{"compound": "an O vacancy with added F near the interface of orthorhombic Hf0.5Zr0.5O2(100) on amorphous SiO2", "system": "1.9 Å into the amorphous SiO2 from interface 1", "method": "DFT (r2SCAN)", "remark": "one site in one model; the defect moves or rebonds away from this site; a nearby site is lower; a lower state of another sort isn't counted; not checked against measurements", "binding energy (positive if bound) relative to interstitial F 5.9 Å into the amorphous SiO2 (Fermi level at the VBM of orthorhombic Hf0.5Zr0.5O2) [eV]": 3.92}